Computed values

1. In3Al3N2Sb4 [P3m1, No. 156]: r²SCAN+SOC formation energy 0.06 eV per atom